Computed values

rev-vdW-DF2//r2SCAN+rVV10 run on α-cristobalite SiO2(101) at a hydroxyl coverage of 4.9 nm⁻² (one OH per silanol Si), reaction Ga-O-H* + ZnEt2 → Ga-O-ZnEt* + C2H6 (next cycle's ligand exchange; following O-H* + GaMe3 → O-GaMe2* + CH4 and then O-GaMe2* + H2O → O-GaMe(OH)* + CH4 and then O-GaMe(OH)* + H2O → O-Ga(OH)2* + CH4; the grafted Ga is bonded to one O and one OH of the surface), cell area 1.63 nm² (remark: not checked against measurements; the starting surface has a lower form) finished: reactant E_ad (negative for exothermic adsorption) = -0.58 eV, energy of reaction ΔE_r (reactants and products both separated) = -1.24 eV, energy change on going from infinitely separated reactants to surface-bound products, before any desorb = -1.51 eV, desorption energy of the gas-phase product = 0.27 eV